[r2SCAN+rVV10] rock-salt SrS (#225), (2 1 0)-oriented surface, terminated by SrS over SrS, from the bulk band edges: electron affinity = 2.04 eV
[DFT-r2SCAN] PbPtF6 (#166), (11-20)-oriented surface, terminated by 2 F over PbPtF2, from the bulk band edges: electron affinity = 6.04 eV
[DFT-HSE06] As2S5 (#43), (1 0 0)-oriented surface, terminated by S (out of AsS) over As (out of AsS) and S, from the bulk band edges: electron affinity = 3.46 eV
[DFT-HSE06] Ba2CrNbO6 (#194), (10-12)-oriented surface, terminated by a half layer of O over Nb, from the bulk band edges: electron affinity = 2.82 eV